DFT results

At the r2SCAN level, ordered Cd0.5Hg0.5CuS2 (P3m1, No. 156) shows an energy of formation of -0.3 eV/atom. At the SCAN level, zirconium germanate (ZrGeO4) (I-4m2, No. 119) shows an energy of formation of -2.7 eV/atom. At the r2SCAN level, Pt4AgCuIn2 (P4/mmm) (remark: doubtful: it includes the strain energy of another functional's geometry) shows an energy of formation of -0.4 eV/atom. According to PBEsol, PbHgSSe (P3m1) has an energy of formation of -0.2 eV/atom. At the PBE level, MgO2Sn (P4/nmm, No. 129) shows an energy of formation of -1.8 eV/atom. At the PET-OMat-S (machine-learned potential) level, In8Zr (I4/mmm, No. 139) shows an energy of formation of 0.0 eV/atom. According to optB88-vdW, In2Al2P3As (R3m) (remark: doubtful: it includes the strain energy of another functional's geometry) has an energy of formation of -0.4 eV/atom. At the PBEsol level, VOSe (Pmn21) shows an energy of formation of -1.3 eV/atom. According to r2SCAN+D3(BJ), Se4TaW (P-3m1, No. 164) has an energy of formation of -0.8 eV/atom. At the PBEsol level, Sn3Si5 (Pmm2) shows an energy of formation of 0.1 eV/atom. At the LAK level, O6SnSr2Zr (P4/m, No. 83) (remark: doubtful: it includes the strain energy of another functional's geometry) shows an energy of formation of -3.1 eV/atom. At the LDA level, FeCoPt2 (Cmmm) (remark: doubtful: it includes the strain energy of another functional's geometry) shows an energy of formation of -0.1 eV/atom.